compound  case  theory  remark  log10 of the ratio of the uptake rate on Mo(110) to that on SiOCH at 150 °C  log10 of the ratio of the uptake rate on Mo(110) to that on SiOCH at 250 °C  log10 of the ratio of the uptake rate on Mo(110) to that on SiOCH at 350 °C
bare Mo(110) surface versus a methylated amorphous SiO$_2$ surface used to model SiOCH, with 2.8 Si-CH$_3$ and 1.4 OH per nm²  initial uptake of Mo(CO)6 with no inhibitor, precursor at 10 Pa  transition-state theory on rev-vdW-DF2//r²SCAN+rVV10 (no better than guessing on published processes)  this method missed its lab check on sticking probabilities; first steps on ideal surfaces, not a film's selectivity; one patch of a glass that a learned potential made; the slab may have a lower form; this approach missed its lab check on selectivity; uptake on Mo(110) may be too high  14.6  12.5  11.0